We ran isotropic Eliashberg theory in r2SCAN on CuIn2 in No. 225 and found that its superconducting transition temperature from isotropic Eliashberg theory is 0.0 K.